First-principles data

[HSE06] GaAs (gallium(III) arsenide), vacancy-vacancy pair (VGa–VAs), charge -1, spin 1/2, about Cs symmetry, nucleus: As with 4 Ga at 2.45 to 2.47 Å, 2.47 Å from the atom with the most spin (remark: this charge is never the stable one; the isotropic part lacks core polarization; in a test radical the isotropic part was over 25% off the all-electron value): ⁷⁵As hyperfine principal component A1 (ordered by increasing magnitude) = 51.6 MHz, ⁷⁵As A-tensor principal value (second largest in magnitude) = 55.9 MHz, largest-magnitude principal value of the ⁷⁵As hyperfine tensor = 105 MHz